{"compound": "Sc2Zr3Ti3P4", "space_group": "Pmn21", "system": "2 + 2 superlattice", "method": "r²SCAN", "average distance from Zr to its 5 nearest neighbors [Å]": 2.727}